Calculated properties

We ran DFT (r2SCAN) on Ga₄Ru₃Mn (P4/mmm, No. 123) (on the lattice of MnFe3Ga4) and found that its D(E) averaged from about 0.2 eV below to about 0.2 eV above E_F is 0.542 states/eV per atom, its spin polarisation near the Fermi level is 0.10 % and its largest single-site spin moment (m_max) is 2.494 Bohr magnetons.

We ran SevenNet-l3i5 (machine-learned potential) on RbAsCl₄ (C2, No. 5) (remark: doubtful: it relaxed to a cell whose proportions differ from the given one's by over 8%) and found that its Voigt–Reuss–Hill shear modulus is 2.81 GPa, its E_VRH is 7.40 GPa, its Poisson's ratio (Voigt–Reuss–Hill average) is 0.318, its longitudinal sound velocity v_l (polycrystalline) is 2.097 km/s, its speed of sound (shear waves, polycrystal) is 1.084 km/s and its elastic-constant Debye temperature T_D is 110.5 K.